Calculated properties

bare (110) face of molybdenum, reaction Ru(tmm)(CO)3 → Ru(tmm)(CO)2* + CO* (Ru(tmm)(CO)3 = tricarbonyl(trimethylenemethane)ruthenium) at a full inhibitor layer of pyridine (bound by pyridine → C5H4N* + ½ H2; 4.6 per nm²), A = 1.54 nm² per cell by optB88-vdW//r²SCAN+rVV10 (remark: not checked against measurements; from a constrained structure, not a true saddle) -> TS energy relative to separated reactants 2.56 eV, activation energy E$_a$ referenced to the adsorbed state 3.17 eV, TS energy on the inhibited surface relative to that on the uninhibited surface, each at its best site 7.05 eV
first saddle point along the Si–O bond-breaking path for Si(OSiH$_3$)$_3$-OH (SiO$_2$ cluster model) + F⁻ in water, 3 further explicit waters, etchant at 1 mol/L, associative path; at this point: Si-F forms by ωB97M-V/SMD//B3LYP-D4 -> WBI(Si–O_leaving) 0.78, intrinsic atomic orbital partial charge on the central silicon atom 1.90 e, partial charge on the leaving oxygen from intrinsic atomic orbital analysis -0.91 e, Si-F WBO (bond being formed) 0.18